First-principles data

SrPdAu4In [I-4m2] was studied in r2SCAN, where its Drude plasma energy ħΩ_p equals 4.21 eV, its Fermi-surface rms average of vF equals 5.59 ×10⁵ m/s, its ρ0 × λ equals 17.4 ×10⁻¹⁶ Ω m², its smallest principal plasma frequency equals 3.65 eV, its ωp,max equals 4.46 eV and its ρ × λ (best axis) equals 16.1 ×10⁻¹⁶ Ω m².
Zr6B2CS3 [C2/m] was studied in r2SCAN, where its Drude plasma energy ħΩ_p equals 4.12 eV, its Fermi-surface rms average of vF equals 5.58 ×10⁵ m/s, its ρ0 × λ equals 17.1 ×10⁻¹⁶ Ω m², its smallest principal plasma frequency equals 2.41 eV, its ωp,max equals 4.84 eV and its ρ × λ (best axis) equals 12.6 ×10⁻¹⁶ Ω m².
Within r2SCAN, La2FeCo3 [Cm] is found to have a Drude plasma energy ħΩ_p of 1.98 eV, a Fermi-surface rms average of vF of 2.11 ×10⁵ m/s, a ρ0 × λ of 28.1 ×10⁻¹⁶ Ω m², a smallest principal plasma frequency of 1.32 eV, an ωp,max of 2.34 eV and a ρ × λ (best axis) of 20.7 ×10⁻¹⁶ Ω m².
Within r2SCAN, Sr8RhPdAu2 [P2/m] is found to have a Drude plasma energy ħΩ_p of 2.16 eV, a Fermi-surface rms average of vF of 3.31 ×10⁵ m/s, a ρ0 × λ of 38.7 ×10⁻¹⁶ Ω m², a smallest principal plasma frequency of 1.89 eV, an ωp,max of 2.53 eV and a ρ × λ (best axis) of 28.1 ×10⁻¹⁶ Ω m².
Within r2SCAN, Mg8Ag2In [Imm2] is found to have a Drude plasma energy ħΩ_p of 5.45 eV, a Fermi-surface rms average of vF of 8.91 ×10⁵ m/s, a ρ0 × λ of 15.6 ×10⁻¹⁶ Ω m², a smallest principal plasma frequency of 4.92 eV, an ωp,max of 6.08 eV and a ρ × λ (best axis) of 13.1 ×10⁻¹⁶ Ω m².
Within r2SCAN, Zr3Ni20B6 [Fm-3m] is found to have a Drude plasma energy ħΩ_p of 2.47 eV, a Fermi-surface rms average of vF of 1.87 ×10⁵ m/s and a ρ0 × λ of 16.4 ×10⁻¹⁶ Ω m².
Within r2SCAN, PdCu5Au6 [Immm] is found to have a Drude plasma energy ħΩ_p of 7.29 eV, a Fermi-surface rms average of vF of 10.3 ×10⁵ m/s, a ρ0 × λ of 9.95 ×10⁻¹⁶ Ω m², a smallest principal plasma frequency of 7.08 eV, an ωp,max of 7.55 eV and a ρ × λ (best axis) of 9.23 ×10⁻¹⁶ Ω m².
Within r2SCAN, TiGaAl [Cmcm] is found to have a Drude plasma energy ħΩ_p of 3.82 eV, a Fermi-surface rms average of vF of 4.02 ×10⁵ m/s, a ρ0 × λ of 14.6 ×10⁻¹⁶ Ω m², a smallest principal plasma frequency of 3.05 eV, an ωp,max of 4.79 eV and a ρ × λ (best axis) of 8.68 ×10⁻¹⁶ Ω m².
Nb3CuN [Cmcm] was studied in r2SCAN, where its Drude plasma energy ħΩ_p equals 3.08 eV, its Fermi-surface rms average of vF equals 2.85 ×10⁵ m/s, its ρ0 × λ equals 15.7 ×10⁻¹⁶ Ω m², its smallest principal plasma frequency equals 2.74 eV, its ωp,max equals 3.51 eV and its ρ × λ (best axis) equals 12.3 ×10⁻¹⁶ Ω m².
PbFe2PaO8 [I-4m2] was studied in r²SCAN+U, where its Drude plasma energy ħΩ_p equals 2.05 eV, its Fermi-surface rms average of vF equals 2.37 ×10⁵ m/s, its ρ0 × λ equals 30.9 ×10⁻¹⁶ Ω m², its smallest principal plasma frequency equals 0.95 eV, its ωp,max equals 2.42 eV and its ρ × λ (best axis) equals 22.9 ×10⁻¹⁶ Ω m².
Within r2SCAN, Sc3Sb2Se [Immm] is found to have a Drude plasma energy ħΩ_p of 3.63 eV, a Fermi-surface rms average of vF of 5.82 ×10⁵ m/s, a ρ0 × λ of 22.2 ×10⁻¹⁶ Ω m², a smallest principal plasma frequency of 3.53 eV, an ωp,max of 3.81 eV and a ρ × λ (best axis) of 21.0 ×10⁻¹⁶ Ω m².
Within r²SCAN+U, Sr6CrRu2O12 [C2/m] is found to have a Drude plasma energy ħΩ_p of 1.05 eV, a Fermi-surface rms average of vF of 1.25 ×10⁵ m/s, a ρ0 × λ of 62.9 ×10⁻¹⁶ Ω m², a smallest principal plasma frequency of 0.46 eV, an ωp,max of 1.44 eV and a ρ × λ (best axis) of 38.3 ×10⁻¹⁶ Ω m².
Within r2SCAN, BaAg4Ge2 [Cmmm] is found to have a Drude plasma energy ħΩ_p of 5.10 eV, a Fermi-surface rms average of vF of 7.63 ×10⁵ m/s, a ρ0 × λ of 15.5 ×10⁻¹⁶ Ω m², a smallest principal plasma frequency of 4.51 eV, an ωp,max of 6.06 eV and a ρ × λ (best axis) of 12.6 ×10⁻¹⁶ Ω m².
Within r2SCAN, V2ReSi [Ama2] is found to have a Drude plasma energy ħΩ_p of 4.18 eV, a Fermi-surface rms average of vF of 4.15 ×10⁵ m/s, a ρ0 × λ of 11.9 ×10⁻¹⁶ Ω m², a smallest principal plasma frequency of 4.09 eV, an ωp,max of 4.23 eV and a ρ × λ (best axis) of 11.5 ×10⁻¹⁶ Ω m².
Y2AgZnAs2O2 [P-4m2] was studied in r2SCAN, where its Drude plasma energy ħΩ_p equals 3.17 eV, its Fermi-surface rms average of vF equals 6.13 ×10⁵ m/s, its ρ0 × λ equals 31.2 ×10⁻¹⁶ Ω m², its smallest principal plasma frequency equals 0.50 eV, its ωp,max equals 3.87 eV and its ρ × λ (best axis) equals 21.0 ×10⁻¹⁶ Ω m².
Ta2GaC MAX phase [P63/mmc] was studied in r2SCAN, where its Drude plasma energy ħΩ_p equals 4.98 eV, its Fermi-surface rms average of vF equals 5.92 ×10⁵ m/s, its ρ0 × λ equals 13.0 ×10⁻¹⁶ Ω m², its smallest principal plasma frequency equals 2.81 eV, its ωp,max equals 5.76 eV and its ρ × λ (best axis) equals 9.94 ×10⁻¹⁶ Ω m².
Rh6CuIn5 [Cmmm] was studied in r2SCAN, where its Drude plasma energy ħΩ_p equals 4.12 eV, its Fermi-surface rms average of vF equals 7.35 ×10⁵ m/s, its ρ0 × λ equals 23.3 ×10⁻¹⁶ Ω m², its smallest principal plasma frequency equals 4.10 eV, its ωp,max equals 4.14 eV and its ρ × λ (best axis) equals 22.2 ×10⁻¹⁶ Ω m².
CrPd3 [I4/mmm] was studied in r2SCAN, where its Drude plasma energy ħΩ_p equals 3.75 eV, its Fermi-surface rms average of vF equals 2.52 ×10⁵ m/s, its ρ0 × λ equals 10.1 ×10⁻¹⁶ Ω m², its smallest principal plasma frequency equals 3.49 eV, its ωp,max equals 3.88 eV and its ρ × λ (best axis) equals 9.38 ×10⁻¹⁶ Ω m².
Within r2SCAN, SrPtCu2 [Pmmn] is found to have a Drude plasma energy ħΩ_p of 3.71 eV, a Fermi-surface rms average of vF of 5.56 ×10⁵ m/s, a ρ0 × λ of 21.4 ×10⁻¹⁶ Ω m², a smallest principal plasma frequency of 2.35 eV, an ωp,max of 4.66 eV and a ρ × λ (best axis) of 15.0 ×10⁻¹⁶ Ω m².
ZrNiIn [P-62m] was studied in r2SCAN, where its Drude plasma energy ħΩ_p equals 2.56 eV, its Fermi-surface rms average of vF equals 3.75 ×10⁵ m/s, its ρ0 × λ equals 28.2 ×10⁻¹⁶ Ω m², its smallest principal plasma frequency equals 0.70 eV, its ωp,max equals 4.33 eV and its ρ × λ (best axis) equals 9.91 ×10⁻¹⁶ Ω m².
LaScTiIr2 [I-4m2] was studied in r2SCAN, where its Drude plasma energy ħΩ_p equals 2.41 eV, its Fermi-surface rms average of vF equals 2.48 ×10⁵ m/s, its ρ0 × λ equals 23.2 ×10⁻¹⁶ Ω m², its smallest principal plasma frequency equals 2.28 eV, its ωp,max equals 2.47 eV and its ρ × λ (best axis) equals 21.4 ×10⁻¹⁶ Ω m².
Hf2Co5ZnB2 [P4/mbm] was studied in r2SCAN, where its Drude plasma energy ħΩ_p equals 2.46 eV, its Fermi-surface rms average of vF equals 3.61 ×10⁵ m/s, its ρ0 × λ equals 32.0 ×10⁻¹⁶ Ω m², its smallest principal plasma frequency equals 0.92 eV, its ωp,max equals 4.05 eV and its ρ × λ (best axis) equals 12.3 ×10⁻¹⁶ Ω m².
Mg2ZnGa9 [P4/mmm] was studied in r2SCAN, where its Drude plasma energy ħΩ_p equals 8.83 eV, its Fermi-surface rms average of vF equals 13.3 ×10⁵ m/s, its ρ0 × λ equals 8.76 ×10⁻¹⁶ Ω m², its smallest principal plasma frequency equals 8.27 eV, its ωp,max equals 9.10 eV and its ρ × λ (best axis) equals 8.28 ×10⁻¹⁶ Ω m².
Within r2SCAN, La4Ni3Si [Pmm2] is found to have a Drude plasma energy ħΩ_p of 2.48 eV, a Fermi-surface rms average of vF of 2.65 ×10⁵ m/s, a ρ0 × λ of 23.4 ×10⁻¹⁶ Ω m², a smallest principal plasma frequency of 2.13 eV, an ωp,max of 3.03 eV and a ρ × λ (best axis) of 16.4 ×10⁻¹⁶ Ω m².
Y2PdSi2 [C2/m] was studied in r2SCAN, where its Drude plasma energy ħΩ_p equals 2.72 eV, its Fermi-surface rms average of vF equals 3.85 ×10⁵ m/s, its ρ0 × λ equals 27.6 ×10⁻¹⁶ Ω m², its smallest principal plasma frequency equals 2.12 eV, its ωp,max equals 3.01 eV and its ρ × λ (best axis) equals 22.5 ×10⁻¹⁶ Ω m².
Within r2SCAN, Sc4AsPSe2 [P2/m] is found to have a Drude plasma energy ħΩ_p of 4.23 eV, a Fermi-surface rms average of vF of 5.74 ×10⁵ m/s, a ρ0 × λ of 16.4 ×10⁻¹⁶ Ω m², a smallest principal plasma frequency of 3.55 eV, an ωp,max of 4.58 eV and a ρ × λ (best axis) of 14.2 ×10⁻¹⁶ Ω m².
Within r2SCAN, Pd9In2Bi [P4/mmm] is found to have a Drude plasma energy ħΩ_p of 3.50 eV, a Fermi-surface rms average of vF of 3.63 ×10⁵ m/s, a ρ0 × λ of 17.7 ×10⁻¹⁶ Ω m², a smallest principal plasma frequency of 3.20 eV, an ωp,max of 3.64 eV and a ρ × λ (best axis) of 17.1 ×10⁻¹⁶ Ω m².
CrNiRu3 [P21/m] was studied in r2SCAN, where its Drude plasma energy ħΩ_p equals 3.15 eV, its Fermi-surface rms average of vF equals 2.73 ×10⁵ m/s, its ρ0 × λ equals 15.2 ×10⁻¹⁶ Ω m², its smallest principal plasma frequency equals 2.91 eV, its ωp,max equals 3.44 eV and its ρ × λ (best axis) equals 12.1 ×10⁻¹⁶ Ω m².
Y5Ga3 [P4/ncc] was studied in r2SCAN, where its Drude plasma energy ħΩ_p equals 1.65 eV, its Fermi-surface rms average of vF equals 1.95 ×10⁵ m/s, its ρ0 × λ equals 38.6 ×10⁻¹⁶ Ω m², its smallest principal plasma frequency equals 1.47 eV, its ωp,max equals 1.74 eV and its ρ × λ (best axis) equals 35.4 ×10⁻¹⁶ Ω m².
La2Ga2Se [R-3m] was studied in r²SCAN+rVV10, where its Drude plasma energy ħΩ_p equals 2.67 eV, its Fermi-surface rms average of vF equals 4.51 ×10⁵ m/s, its ρ0 × λ equals 32.9 ×10⁻¹⁶ Ω m², its smallest principal plasma frequency equals 2.44 eV, its ωp,max equals 3.07 eV and its ρ × λ (best axis) equals 25.0 ×10⁻¹⁶ Ω m².
Within r2SCAN, La2YHfN4 [P2/m] is found to have a Drude plasma energy ħΩ_p of 4.31 eV, a Fermi-surface rms average of vF of 7.87 ×10⁵ m/s, a ρ0 × λ of 20.9 ×10⁻¹⁶ Ω m², a smallest principal plasma frequency of 4.17 eV, an ωp,max of 4.45 eV and a ρ × λ (best axis) of 20.0 ×10⁻¹⁶ Ω m².
Within r2SCAN, Co2AuS4 [Fd-3m] is found to have a Drude plasma energy ħΩ_p of 2.81 eV, a Fermi-surface rms average of vF of 3.30 ×10⁵ m/s and a ρ0 × λ of 21.4 ×10⁻¹⁶ Ω m².